According to DFT-PBEsol, the (100) surface of HfNbPd [P4/nmm] (5.1 Å film) has a WF of 3.8 eV.

At the DFT (r2SCAN) level, the tetragonal Mg-Ti-Ni compound Mg₃TiNi₄(110) surface [P4/mmm] (d_slab = 4.2 Å) shows a WF of 3.6 eV.

At the hybrid DFT (HSE06) level, P_S in a sheet of Ta₂S (tantalum sulfide) (1 out of 8) (remark: doubtful) shows a WF of 4.0 eV.

At the vdW-DF2 level, a (110) thin film of CeC₂ (cerium carbide) (≈10 Å thick, Ce → La substitution at the outermost Ce sites) shows a WF of 2.8 eV.

At the HISS level, the monoclinic V-Ni compound VNi₅(110) surface [C2/m] (d_slab = 6.3 Å) shows a WF of 4.7 eV.

At the DFT (LDA) level, the (10-11) surface of Cu2SnP2 [P-3m1] (5.9 Å film) shows a WF of 5.0 eV.

According to DFT-PBEsol, the tetragonal Mo-Pt-Ni compound MoPtNi₂(100) surface [I4/mmm] (d_slab = 5.6 Å) has a WF of 4.9 eV.

At the HISS level, the (100) surface of ScGa [Cmcm] (4.0 Å film) shows a WF of 3.2 eV.

According to DFT (r2SCAN), the (100) surface of BaPd2Sb2 [P4/nmm] (4.7 Å film) has a WF of 3.5 eV.

According to DFT (r2SCAN), Vac_At⁰ in a sheet of At₂Cd (calculated in a cell of 36 atoms) (remark: doubtful) has a WF of 3.6 eV.

At the hybrid DFT (HSE06) level, the (001) surface of PtSbTe [P213] (6.5 Å film) shows a WF of 4.7 eV.

According to r2SCAN+SOC, the (100) face of tetragonal SrRuP (strontium ruthenium phosphide) [P4/nmm] (d_slab = 6.0 Å) has a WF of 3.3 eV.

At the DFT-PBEsol level, the (101) surface of La5Ga4Al [P4/mmm] (14.6 Å film) shows a WF of 3.3 eV.

According to SOGGA, the double perovskite La₂MgO₆Rh(010) surface (d_slab = 11.2 Å) has a WF of 4.8 eV.

According to DFT-PBEsol, the (110) face of monoclinic La₃Ag₄Sn₂Ge₂ (lanthanum silver tin germanide) [C2/m] (d_slab = 12.9 Å) has a WF of 3.5 eV.

According to DFT (r2SCAN), the (110) face of tetragonal Ni₂GaSi (nickel gallium silicide) [P4/mmm] (d_slab = 3.9 Å) has a WF of 4.9 eV.

At the DFT-PBEsol level, the trigonal Pd-Ni-In-Bi compound PdNiIn₂Bi(112̄0) surface [P3m1] (d_slab = 6.7 Å) shows a WF of 4.3 eV.

According to DFT-PBEsol, the trigonal Br₆NaRbTe(112̄0) surface [P312] (d_slab = 3.7 Å) has a WF of 6.0 eV.

At the DFT (r2SCAN) level, the monoclinic Mg-Cu-Ga compound Mg₄CuGa(001) surface [C2/c] (d_slab = 9.5 Å) shows a WF of 3.7 eV.

At the DFT (LDA) level, the tetragonal Sr-Ti-Ir compound SrTiIr(100) surface [P4/nmm] (d_slab = 10.7 Å) shows a WF of 2.4 eV.

At the DFT-PBEsol level, a (010) thin film of ScTiGe₄ (scandium titanium germanide) (≈9-Å-thick layer with the outermost Sc substituted by Lu, indices in the ordered crystal's lattice basis) shows a WF of 4.3 eV.

According to MS1, the hexagonal CNTa₂(112̄0) surface [P6̄m2] (d_slab = 5.9 Å) has a WF of 4.3 eV.

At the HSE12s level, the (001) face of tetragonal YCo₄Sn₂Ge₄ (yttrium cobalt tin germanide) [I4̄2m] (d_slab = 12.5 Å) shows a WF of 4.9 eV.

At the vdW-DF level, the cubic Sc-Ir-Co-In compound ScIrCoIn(110) surface [F4̄3m] (d_slab = 6.7 Å) shows a WF of 4.0 eV.

At the optPBE-vdW level, the (010) surface of SrPdNiAl5 [Imm2] (10.8 Å film) shows a WF of 4.0 eV.

According to hybrid DFT (HSE06), the trigonal Co-Pd-Ni compound CoPdNi₂(112̄0) surface [P3m1] (d_slab = 5.1 Å) (remark: doubtful: the run may have ended in a false, metastable or unconverged electronic or spin state) has a WF of 4.3 eV.

At the DFT-PBEsol level, the tetragonal Rh-Pt compound Rh₂Pt(100) surface [I4/mmm] (d_slab = 8.1 Å) shows a WF of 5.0 eV.

According to hybrid DFT (HSE06), the monoclinic C₃N₂Zr₆(110) surface [C2/m] (d_slab = 14.1 Å) has a WF of 2.8 eV.

According to DFT-PBEsol, the trigonal Cu-Sn-Bi compound Cu₂SnBi(101̄0) surface [P3̄m1] (d_slab = 11.0 Å) has a WF of 4.3 eV.

At the rev-vdW-DF2 level, the tetragonal Au-Cu compound Au₄Cu(001) surface [I4/mmm] (d_slab = 9.7 Å) shows a WF of 5.4 eV.

At the hybrid DFT (HSE06) level, the (101̄0) face of hexagonal ZrNi₃Ge₂ (zirconium nickel germanide) [P6₃/mmc] (d_slab = 6.8 Å) shows a WF of 4.6 eV.

According to HSE12s, the tetragonal Ba-Ag-Bi compound BaAg₂Bi₂(100) surface [P4/nmm] (d_slab = 7.4 Å) has a WF of 4.1 eV.